r²SCAN predicts that a substitutional La impurity in Au (gold) in Fm-3m has a net Bader charge of lanthanum of 1.64 e, a La magnetic moment of 0 μB, a V_rel of 17.2 Å3 and a shortest La-Au interatomic distance of 3.03 Å.

r²SCAN gives an extra La atom in borosilicate glass with four B to 15 Si (charge +1, mean over cells' lowest sites) (remark: the glass is a bond-switching model) a La Bader charge of 2.24 e and a total spin moment M_tot of 0.0 μB.

r²SCAN predicts that La on the Ta site in Ta₄N₅ in I4/m has a net Bader charge of lanthanum of 1.60 e, a La magnetic moment of 0 μB, a V_rel of 15.3 Å3 and a shortest La-N interatomic distance of 2.32 Å.

r²SCAN gives La migration by the vacancy mechanism in WC in P-6m2 (on W's site, paired with a vacancy of W) a Q_Bader(La), lowest-energy state of 1.34 e, a m_La, lowest-energy state of 0 μB, a ground-state relaxation volume of 9.0 Å3 and a closest La-C contact in the lowest-energy structure of 2.30 Å.